Ce2Pt4ZnAl3 [P-4m2], on the lattice of Ce2Pt4ZnSn3 by r2SCAN meta-GGA → D(E) averaged from about 0.2 eV below to about 0.2 eV above EF 1.891 states/eV per atom, spin polarization near EF 61.67 %, maximum atom-resolved spin moment 0.849 μ_B
Ba-Mg-Al compound Ba₄Mg₃Al [P4/mmm, no. 123] by r2SCAN meta-GGA → D(E) averaged from about 0.2 eV below to about 0.2 eV above EF 0.813 states/eV per atom, G_VRH 12.44 GPa, polycrystalline Young's modulus (Hill) 30.42 GPa, C11 27.44 GPa, C12 13.11 GPa, C13 14.45 GPa
rhenium triboride [R3̄m, no. 166], ε_biax = -1.5% in the (0001) plane by DFT (PBEsol) → D(E) averaged from about 0.2 eV below to about 0.2 eV above EF 0.304 states/eV per atom, ΔE vs. the undeformed cell 6.894 meV per atom, half-trace of the in-plane stress tensor (compression negative) -8.297 GPa
Fe₆InGaB (iron indium gallium boride) [P6̄, no. 174], spin-restricted by DFT (PBEsol) → D(E) averaged from about 0.2 eV below to about 0.2 eV above EF 1.910 states/eV per atom, energy difference E − E(FM start) 321.2 meV per Fe atom
La₂Sb (lanthanum antimonide) [I4/mmm, no. 139], ε_biax = +1.2% in the (001) plane by DFT (PBEsol) → D(E) averaged from about 0.2 eV below to about 0.2 eV above EF 1.400 states/eV per atom, ΔE vs. the undeformed cell 2.641 meV per atom, half-trace of the in-plane stress tensor (compression negative) 1.183 GPa
TaNbFe [Fmmm] by r2SCAN meta-GGA → D(E) averaged from about 0.2 eV below to about 0.2 eV above EF 0.956 states/eV per atom
Nb-V-Co compound NbV₄Co₅ [P4/mmm, no. 123], using the NbV₄Rh₅ cell parameters by BEEF-vdW → D(E) averaged from about 0.2 eV below to about 0.2 eV above EF 1.507 states/eV per atom
Pt₅CuP (platinum copper phosphide) [P4/mmm, no. 123], ε_biax = -0.75% in the (001) plane by r2SCAN-L → D(E) averaged from about 0.2 eV below to about 0.2 eV above EF 0.720 states/eV per atom
YCu₂As₂ (yttrium copper arsenide) [P3̄m1, no. 164] by r2SCAN meta-GGA → D(E) averaged from about 0.2 eV below to about 0.2 eV above EF 0.448 states/eV per atom
Mg-Cd-Au-Cu compound Mg₂Cd₃AuCu₂ [C222, no. 21] by vdW-DF-C09 → D(E) averaged from about 0.2 eV below to about 0.2 eV above EF 0.238 states/eV per atom
TiRu₂MoN₄ (titanium ruthenium molybdenum nitride) [P3̄m1, no. 164], under 12 GPa pressure by r2SCAN meta-GGA → D(E) averaged from about 0.2 eV below to about 0.2 eV above EF 0.755 states/eV per atom
Zr₂Ru₆C (zirconium ruthenium carbide) [Fm3̄m, no. 225] by LAK → D(E) averaged from about 0.2 eV below to about 0.2 eV above EF 0.689 states/eV per atom